Simulation summary

Crystal & Symmetry & Case & Method & Q_Bader(O), q = 0 [e] & Q_Bader(O), q = -1 [e] \\
\hline
2H-MoTe2 & #194 & O_i center & r²SCAN+rVV10 & -1.17 & -1.17 \\